Germanium substituting for gold (GeAu) (site 1 of 2) in potassium chloroaurate [P2₁/c, monoclinic] (substitution level 1/4) was studied in r2SCAN, where its total magnetization of the cell equals 1 μ_B and its largest local magnetic moment (spin contribution) equals 0.437 μ_B.

Within LDA, carbon substituting for nitrogen (CN) (next to 2 Ge) in Y₂ZnGeN₄ [Pm, monoclinic] (substitution level 1/16) is found to have a total magnetization of the cell of 1 μ_B and a largest local magnetic moment (spin contribution) of 0.761 μ_B.

Within PBEsol+U, fluorine substituting for oxygen (FO) (site 3 of 4) in dilithium chromate [R-3, rhombohedral] (substitution level 1/24) is found to have a total magnetization of the cell of 0.999 μ_B and a largest local magnetic moment (spin contribution) of 0.955 μ_B.

A neutral Te-on-In antisite in BaIn2Te4 [I422] (28-atom cell) was studied in TM, where its total magnetization of the cell equals 1 μ_B and its largest local magnetic moment (spin contribution) equals 0.210 μ_B.